Pb2MgSnTe4 [R3m], -1% biaxial strain in the (11-20) plane | DFT (LDA) | E_strained − E_unstrained: 1.788 meV/atom | average in-plane stress (tensile positive): -0.945 GPa
In3GaP2Sb2 [R3m], +1.2% biaxial strain in the (0001) plane | SevenNet-0 (machine-learned potential) | E_strained − E_unstrained: 1.841 meV/atom | average in-plane stress (tensile positive): 0.804 GPa
Hg1 S1 Te1 Zn1 [I212121, no. 24], uniaxial [001] strain of +0.75% | vdW-DF3-opt2 | E_strained − E_unstrained: 0.116 meV/atom | applied uniaxial stress (σ > 0 for tension): 0.227 GPa
Li2O [Pnma], -0.5% uniaxial strain along [010] | DFT-r2SCAN | E_strained − E_unstrained: 0.098 meV/atom | applied uniaxial stress (σ > 0 for tension): -0.833 GPa
Mo2 S1 Se2 Te1 [Pm, no. 6], (001) plane strained biaxially by +2%, remaining dimensions unchanged | SevenNet-l3i5+D3(BJ) (machine-learned potential) | E_strained − E_unstrained: 9.882 meV/atom | average in-plane stress (tensile positive): 3.738 GPa
Cd5 S3 Se1 Te2 Zn1 [Cm, no. 8], -1% biaxial strain parallel to (010) | DFT-PBEsol | E_strained − E_unstrained: 1.309 meV/atom | average in-plane stress (tensile positive): -0.763 GPa
R-Nb2O5, uniaxial [010] strain of -1% | MACE-MPA-0+D3(BJ) (machine-learned potential) | E_strained − E_unstrained: 0.778 meV/atom | applied uniaxial stress (σ > 0 for tension): -1.738 GPa
rock salt CdO, -1.2% biaxial strain parallel to (001) | PET-OMat-S (machine-learned potential) | E_strained − E_unstrained: 2.229 meV/atom | average in-plane stress (tensile positive): -2.195 GPa
Be2 N3 P1 [Cmc21, no. 36], +1.5% strain along [001], no Poisson relaxation | DFT-PBEsol | E_strained − E_unstrained: 2.995 meV/atom | applied uniaxial stress (σ > 0 for tension): 8.104 GPa
TeSe2 [R-3m], +1% uniaxial strain along [1-100] | r2SCAN+D3(BJ) | E_strained − E_unstrained: 0.579 meV/atom | applied uniaxial stress (σ > 0 for tension): 0.700 GPa
Ga2 Se2 Te1 [I41md, no. 109], +1.5% biaxial strain parallel to (100) | DFT-r2SCAN | E_strained − E_unstrained: 2.377 meV/atom | average in-plane stress (tensile positive): 0.852 GPa
Ag1 Cu1 Ge1 S4 Zn1 [I-4, no. 82], [110], [001] shear strain component = +3.38% | vdW-DF2 | E_strained − E_unstrained: 2.362 meV/atom | shear stress: 0.990 GPa
Cd1 S1 [P42/mnm, no. 136], uniaxial [110] strain of -3.6% | Stillinger-Weber (force field) | E_strained − E_unstrained: 13.23 meV/atom | applied uniaxial stress (σ > 0 for tension): -4.402 GPa
rock-salt GaN [Fm-3m], +1% uniaxial strain along [001] | GFN1-xTB (tight binding) | E_strained − E_unstrained: 0.607 meV/atom | applied uniaxial stress (σ > 0 for tension): 1.752 GPa
zinc blende ZnSe, uniaxial [001] strain of -3% | Stillinger-Weber (force field) | E_strained − E_unstrained: 3.906 meV/atom | applied uniaxial stress (σ > 0 for tension): -1.811 GPa
Ru2RhNiAl4 [Pmm2], -2% uniaxial strain along [100] | vdW-DF2 | E_strained − E_unstrained: 4.216 meV/atom | applied uniaxial stress (σ > 0 for tension): -4.659 GPa